r2SCAN shifted to the HSE06 gap gives ZnGeTeO6 (space group P312) a photon energy hν at the 1 per micron onset of direct absorption of 4.13 eV, a calculated E_onset − E_g of 0.20 eV, a photon energy hν at the 10 per micron onset of direct absorption of 5.56 eV, an absorption coefficient at 589 nm from direct transitions of 0.00 per μm and a limiting efficiency of a 0.5-micrometre-thick solar cell based on the direct absorption spectrum of 0.0 %.
r2SCAN+U shifted to the HSE06 gap gives CoH6K2O6 (space group R-3, No. 148) a photon energy hν at the 1 per micron onset of direct absorption of 3.74 eV, a calculated E_onset − E_g of 0.24 eV, a photon energy hν at the 10 per micron onset of direct absorption of 3.86 eV, an absorption coefficient at 589 nm from direct transitions of 0.00 per μm and a limiting efficiency of a 0.5-micrometre-thick solar cell based on the direct absorption spectrum of 0.6 %.
r2SCAN+U shifted to the HSE06 gap gives CeNbO4 (space group I41/a, No. 88) a photon energy hν at the 1 per micron onset of direct absorption of 3.37 eV, a calculated E_onset − E_g of 0.13 eV, a photon energy hν at the 10 per micron onset of direct absorption of 6.47 eV, an absorption coefficient at 589 nm from direct transitions of 0.00 per μm and a limiting efficiency of a 0.5-micrometre-thick solar cell based on the direct absorption spectrum of 1.5 %.
r2SCAN shifted to the HSE06 gap gives La2O7Zr2 (space group C2/m, No. 12) a photon energy hν at the 1 per micron onset of direct absorption of 6.23 eV, a calculated E_onset − E_g of 0.60 eV, a photon energy hν at the 10 per micron onset of direct absorption of 6.57 eV, an absorption coefficient at 589 nm from direct transitions of 0.00 per μm and a limiting efficiency of a 0.5-micrometre-thick solar cell based on the direct absorption spectrum of 0.0 %.
r2SCAN shifted to the HSE06 gap predicts that β-Cl3NY2 (space group C2/m, No. 12) has a photon energy hν at the 1 per micron onset of direct absorption of 3.79 eV, a calculated E_onset − E_g of 0.69 eV, a photon energy hν at the 10 per micron onset of direct absorption of 4.56 eV, an absorption coefficient at 589 nm from direct transitions of 0.00 per μm and a limiting efficiency of a 0.5-micrometre-thick solar cell based on the direct absorption spectrum of 0.2 %.
r2SCAN+rVV10 shifted to the HSE06 gap predicts that C2H4K2N8O2 (space group P21/c, No. 14) has a photon energy hν at the 1 per micron onset of direct absorption of 5.62 eV, a calculated E_onset − E_g of 0.17 eV, a photon energy hν at the 10 per micron onset of direct absorption of 5.62 eV, an absorption coefficient at 589 nm from direct transitions of 0.00 per μm and a limiting efficiency of a 0.5-micrometre-thick solar cell based on the direct absorption spectrum of 0.0 %.
r2SCAN+rVV10 shifted to the HSE06 gap predicts that C8H7IO2Ru (space group P-1, No. 2) has a photon energy hν at the 1 per micron onset of direct absorption of 3.72 eV, a calculated E_onset − E_g of 0.28 eV, a photon energy hν at the 10 per micron onset of direct absorption of 4.46 eV, an absorption coefficient at 589 nm from direct transitions of 0.00 per μm and a limiting efficiency of a 0.5-micrometre-thick solar cell based on the direct absorption spectrum of 0.7 %.
r2SCAN shifted to the HSE06 gap predicts that GaO5PbTa (space group C2/c, No. 15) has a photon energy hν at the 1 per micron onset of direct absorption of 4.51 eV, a calculated E_onset − E_g of 0.51 eV, a photon energy hν at the 10 per micron onset of direct absorption of 4.88 eV, an absorption coefficient at 589 nm from direct transitions of 0.00 per μm and a limiting efficiency of a 0.5-micrometre-thick solar cell based on the direct absorption spectrum of 0.0 %.
r2SCAN+rVV10 shifted to the HSE06 gap gives P2Pd3S8 (space group P-3m1, No. 164) a photon energy hν at the 1 per micron onset of direct absorption of 2.80 eV, a calculated E_onset − E_g of 0.20 eV, a photon energy hν at the 10 per micron onset of direct absorption of 3.11 eV, an absorption coefficient at 589 nm from direct transitions of 0.00 per μm and a limiting efficiency of a 0.5-micrometre-thick solar cell based on the direct absorption spectrum of 6.4 %.
r2SCAN+U shifted to the HSE06 gap predicts that inverse weberite MnVF5·2H2O has a photon energy hν at the 1 per micron onset of direct absorption of 4.22 eV, a calculated E_onset − E_g of 0.68 eV, a photon energy hν at the 10 per micron onset of direct absorption of 6.27 eV, an absorption coefficient at 589 nm from direct transitions of 0.00 per μm and a limiting efficiency of a 0.5-micrometre-thick solar cell based on the direct absorption spectrum of 0.1 %.
r2SCAN+rVV10 shifted to the HSE06 gap predicts that C16H16Cl2N4 (space group P-1, No. 2) has a photon energy hν at the 1 per micron onset of direct absorption of 3.68 eV, a calculated E_onset − E_g of 0.00 eV, a photon energy hν at the 10 per micron onset of direct absorption of 3.72 eV, an absorption coefficient at 589 nm from direct transitions of 0.00 per μm and a limiting efficiency of a 0.5-micrometre-thick solar cell based on the direct absorption spectrum of 0.6 %.
r2SCAN+rVV10 shifted to the HSE06 gap predicts that InAlF6 (space group C2/m) has a photon energy hν at the 1 per micron onset of direct absorption of 7.46 eV, a calculated E_onset − E_g of 0.14 eV, a photon energy hν at the 10 per micron onset of direct absorption of 8.06 eV, an absorption coefficient at 589 nm from direct transitions of 0.00 per μm and a limiting efficiency of a 0.5-micrometre-thick solar cell based on the direct absorption spectrum of 0.0 %.